Li3O4Pa (I4/mmm); HSE06 hybrid DFT; formation energy -2.8 eV per atom
BaCuDyTe3 (Cmcm); r2SCAN meta-GGA (remark: 4f moments left out); magnetic moment 0.0 μB per atom
Al3Hf2Ru (P63/mmc), gap: HSE06; Meep, on PBEsol; mask's difference in best focus between two pitches 6.1 nm; contrast of the mask's dense lines 94.2 %
low-temperature GeS2 (Fdd2); r²SCAN+rVV10 (remark: without LO-TO splitting); highest zone-center phonon 434 cm⁻¹